r2SCAN meta-GGA run on amorphous In-Ga-O with In:Ga = 1:1, O atom (bonded to 2 In and 1 Ga; 3.04 Å from the defect) at an O vacancy (charge 0; the missing O was bonded to 3 In and 1 Ga; nearest metals Ga at 1.5 Å, In at 2.0 Å, In at 2.4 Å, In at 2.5 Å and Ga at 3.5 Å) (remark: not checked against measurements; a learned potential made the glass; with the core hole its sign may differ) finished: ΔEB(O 1s, initial state) with respect to the pristine-film O average = -0.20 eV, initial-state O 1s core-level shift (CLS) from the same atom's binding energy in the pristine structure = -0.15 eV
LAK on r2SCAN geometries run on amorphous In-Zn-O with In:Zn = 1:3, Zn atom (bonded to 3 O; to 4 O without the defect; 2.89 Å from the defect) at an O vacancy with one H 3.9 Å away (charge -1; as H on metal; the missing O was bonded to 1 In and 3 Zn; the metals nearest to the vacant site are Zn at 1.5 Å, Zn at 1.7 Å, Zn at 1.8 Å, Zn at 2.6 Å and Zn at 2.9 Å) (remark: such values missed their lab check; a learned potential made the glass; metals trap two of the electrons, and in HSE06 such forms are almost never as stable as charge +1) finished: C_Q (e²qQ/h) of ⁶⁷Zn = 46.7 MHz
transition-state theory on r2SCAN+rVV10 run on amorphous GeO2, reaction Ge-O + HCl → Ge-Cl + H-O of one molecule with one Ge-O bond, at one 1.75 Å bond picked as typical, with the attacked Ge bonded to 4 O, and the leaving O to 2 Ge at an angle of 126° to the bond (remark: not checked against measurements; a learned potential made the glass; the highest of 2 saddles; no tunnelling or back reaction) finished: pre-exponential factor including the ZPE term at 900 °C (log10 of the value in s⁻¹) = 12.1
ωB97M-V//ωB97X-D3(BJ) run on homogeneous gas-phase silylation step MoO2I2 + SiHCl3 → MoO2(SiCl3)I + HI (remark: not checked against measurements) finished: Δ‡H at 298 K (singlet PES, referenced to separated reactants) = 166.7 kJ/mol
optB88-vdW//rev-vdW-DF2 run on the reaction SiH2Cl2* → SiH2Cl* + Cl* on Ni-terminated δ-Ni2Si(100) (axes b < a < c) precovered with 2.9 PF3 per nm², 1.05 nm² cell (remark: not checked against measurements; the layer rearranges into a higher form than its reference, and a lower one may exist; it may split as it lands) finished: energy of reaction with all species adsorbed separately = -0.46 eV
HSE06 on r2SCAN geometries run on amorphous In-Zn-O with In:Zn = 5:1, O atom (bonded to 2 In and 1 Zn; 3.86 Å from the defect) at an O vacancy (charge +2; the missing O was bonded to 3 In; nearest metals In at 1.9 Å, In at 2.0 Å, In at 2.2 Å, In at 3.7 Å and In at 3.9 Å) (remark: such values missed their lab check; a learned potential made the glass) finished: NQCC C_Q for ¹⁷O = 4.99 MHz
PBEsol (partly with r2SCAN force constants) + T-matrix and Boltzmann transport run on 4H-SiC, Si-site Ni (Ni(Si)), polytype 4H, Si h-site, defect charge -2, spin 2S = 2, no carrier-phonon scattering, N_def = 1×10²⁰ cm⁻³, orientational average (remark: the same calculation in r2SCAN missed its lab check on dopants that give free carriers; the defect's scattering is probably a little low; leaves out scattering by the defect's spin or reorientation; from a small supercell, whose images affect the defect strongly; the force constants are rough; sensitive to a small gap between the defect's levels) finished: lattice thermal conductivity at 300 K with defect scattering from force-constant changes only = 80.3 W/m·K
PW6B95-D3(BJ)//ωB97X-D3(BJ) run on gas-phase reaction Ir(Me-amd)(CO) + H2O → IrH(Me-amd)(OH)(CO), Me-amd: N,N'-dimethylacetamidinate (remark: the same calculation in ωB97M-V missed its lab check on transition metals' reaction enthalpies) finished: molar reaction enthalpy ΔrH at T = 298 K = -110.8 kJ/mol
r2SCAN meta-GGA run on monoclinic Ga2O3, vacancy-Ca pair (V(Ga)–Ca(Ga)), first Ga site 4-coordinate by O, mean 1.84 Å, second Ga site 4-coordinate by O, mean 1.84 Å, spin-only moments 4 μB (charge +2) and 3 μB (charge +1), charge +1 in a higher-lying local minimum (remark: it has rearranged away from the named sites; one charge is never the lowest (negative U); the same atoms are lower as another defect; the spin is unsure; one charge would lose its carrier to a band) finished: total mass-weighted distortion ΔQ (+2/+1) = 2.33 amu^½ Å, maximum displacement of any atom between the q = +2 and q = +1 geometries = 0.16 Å
r2SCAN meta-GGA run on amorphous Ga-Zn-O with Ga:Zn = 2:1, 12 O atoms (those within 4 Å of the defect) at interstitial H (charge -1; as H on metal; nearest metals Zn at 1.7 Å, Ga at 1.7 Å, Ga at 2.8 Å, Ga at 3.0 Å and Ga at 3.4 Å) (remark: not checked against measurements; a learned potential made the glass; usually not the lowest form at this charge; without the cell's charged background, about 0.2 eV higher per unit of positive charge) finished: initial-state contribution to the mean oxygen 1s binding-energy shift from the same atoms in the absence of the defect = -0.12 eV
RPBE on r2SCAN+rVV10 geometries run on a shorted capacitor of polar (Pca21) Hf0.5Zr0.5O2 (001) between RuAl(110) electrodes, 8 cation planes thick, ordered alloy, CsCl-type RuAl strained to fit the film, abrupt single-domain model, polarization counted from cubic fluorite, with 1/2 O added and 1/2 H added for each outermost cation at its top interface, polarized away from the top interface (remark: not checked against measurements) finished: top-contact Schottky barrier for electrons minus that of the stoichiometric contact = -0.01 eV
RPBE run on a single Ti adatom at a close-packed step of Au(100) (remark: the same calculation in r2SCAN+rVV10 missed its lab check on metal adatoms; a lower site may have been missed; the adatom is metastable, as it's lower once it enters or rearranges the surface) finished: adsorption energy at the step foot, relative to the free atom (negative = bound) = -4.267 eV
r2SCAN+rVV10 with HSE06 band edges run on monoclinic As2Se3 (P21/c), W on As's site, on the 4e site with 3 Se neighbours at a mean 2.43 Å (remark: a lower state may be missing; such peaks were too low in GaN) finished: free-to-bound emission peak (radiative electron capture, initial q = +2) = 0.97 eV
r2SCAN + a Boltzmann size-effect model run on orthorhombic YCoSi2 (Cmcm), monocrystalline with (010) top facet, current flow in the plane of that facet and normal to [001], zero surface specularity (remark: not checked against measurements; its bulk resistivity comes from a calculation that missed its lab check) finished: square-wire resistivity at 295 K and 5 nm linewidth = 40.5 μΩ-cm, square-wire resistivity at 295 K and 10 nm linewidth = 29.8 μΩ-cm, square-wire resistivity at 295 K and 20 nm linewidth = 24.7 μΩ-cm
HSE06 ΔSCF on r2SCAN+rVV10 geometries run on AlN(10-10), with one NH2 on each top Al and one H on each top N, F atom (bonded to Al of the surface; accepting an H bond from N) of reacted WF6 (split into F5H2NW (with NH2 from the slab, on N) and F (on Al)), coverage 1.08 per nm² (remark: not checked against measurements; other products may be lower) finished: F 1s XPS chemical shift referenced to the F atom bonded to W in the free WF6 molecule = -4.51 eV
HSE06 hybrid DFT run on tetragonal SrTiO3 (I4/mcm), Co on Ti's site, net spin 4 μB at charge -1 and 3 μB at charge -2 (remark: depends on the cell's size; may include a distortion of the host itself; such energies were too low in their lab check) finished: vertical transition energy for radiative electron capture, initial charge state -1 = 0.60 eV, E_opt (vertical), electron photoionization to the conduction band from charge -2 = 2.53 eV, classical (Franck-Condon) emission energy for radiative hole capture at charge -2 = 0.82 eV, Franck-Condon photoionization energy for hole release from charge -1 = 2.75 eV